{"formula": "SrPd₂Ge₂", "sg": "I4/mmm", "case": "As_Ge, on 1 of 10 sublattice sites", "xc": "optB88-vdW", "remark": "doubtful: it includes the strain energy of another functional's geometry", "substitution energy E_sub [eV]": -0.21}
{"formula": "GeBi2Sb2Te7", "sg": "P3m1", "case": "Pb substituting for Sb (site 2 of 2), 1 in 6", "xc": "PET-OMAD-S (machine-learned potential)", "remark": "doubtful: it includes the strain energy of another functional's geometry", "substitution energy E_sub [eV]": -0.43}
{"formula": "hexagonal La₂O₃", "sg": "P3̄m1", "case": "F_O (4-fold site), on 1 of 18 sublattice sites", "xc": "PBE+D3(BJ)", "remark": "doubtful: it includes the strain energy of another functional's geometry", "substitution energy E_sub [eV]": 1.03}
{"formula": "Bi₃SbTe₆", "sg": "R3m", "case": "Ge_Bi (site 2 of 3), on 1 of 12 sublattice sites", "xc": "PET-OMat-S (machine-learned potential)", "remark": "doubtful: it includes the strain energy of another functional's geometry", "substitution energy E_sub [eV]": 0.52}
{"formula": "Ge2PbC3", "sg": "P3m1", "case": "B substituting for Ge (site 2 of 2), 1 in 8", "xc": "MACE-MPA-0 (machine-learned potential)", "remark": "doubtful: it relaxed to a cell whose proportions differ from the given one's by over 8%", "substitution energy E_sub [eV]": 0.18}
{"formula": "LiAl", "sg": "I4₁/amd", "case": "Ga_Li, -0.75% (001) epitaxial strain, dopant fraction 1/16", "xc": "rev-vdW-DF2", "remark": "doubtful: it includes the strain energy of another functional's geometry", "substitution energy E_sub [eV]": 0.80}
{"formula": "cubic Mg₂Ge", "case": "Sn_Ge, on 1 of 16 sublattice sites", "xc": "DFT (PBEsol)", "substitution energy E_sub [eV]": 0.35}
{"formula": "HfSnSe₄", "sg": "P3̄m1", "case": "Sb_Sn, on 1 of 4 sublattice sites", "xc": "PBE+rVV10L", "remark": "doubtful: it includes the strain energy of another functional's geometry", "substitution energy E_sub [eV]": 0.76}
{"formula": "RbYOS", "sg": "Pmm2", "case": "Te_S, on 1 of 8 sublattice sites", "xc": "r2SCAN meta-GGA", "remark": "doubtful: it includes the strain energy of another functional's geometry", "substitution energy E_sub [eV]": 1.22}
{"formula": "GeS", "sg": "R3m", "case": "C_Ge, -3% (0001) epitaxial strain, dopant fraction 1/16", "xc": "DFT (PBEsol)", "remark": "doubtful: it relaxed to a cell whose proportions differ from the given one's by over 8%", "substitution energy E_sub [eV]": 3.79}
{"formula": "In₂GaAl₃N₆", "sg": "P3m1", "case": "C_N (site 4 of 6), on 1 of 18 sublattice sites", "xc": "r2SCAN meta-GGA", "substitution energy E_sub [eV]": 4.47}
{"formula": "MgZnO2", "sg": "I212121", "case": "Al substituting for Zn, under -1% of biaxial strain in the (100) plane, 1 in 8", "xc": "SevenNet-l3i5 (machine-learned potential)", "substitution energy E_sub [eV]": -2.89}
{"formula": "Ge₂Sc₂Te₅", "sg": "P3̄m1", "case": "Sn_Sc, on 1 of 8 sublattice sites", "xc": "MACE-MPA-0 (machine-learned potential)", "remark": "doubtful: it includes the strain energy of another functional's geometry", "substitution energy E_sub [eV]": 2.13}
{"formula": "Ga₆AsSb₅", "sg": "Cm", "case": "Si_Ga (site 6 of 6), on 1 of 18 sublattice sites", "xc": "PET-OMat-S (machine-learned potential)", "substitution energy E_sub [eV]": 0.99}
{"formula": "WVO₄", "sg": "P6̄m2", "case": "F_O (next to 3 W), on 1 of 16 sublattice sites", "xc": "PBE+D3(BJ)", "substitution energy E_sub [eV]": 1.48}
{"formula": "Mg3Zn5O8", "sg": "Imm2", "case": "La substituting for Mg (site 2 of 3), 1 in 6", "xc": "PBE+D3(BJ)", "substitution energy E_sub [eV]": -0.06}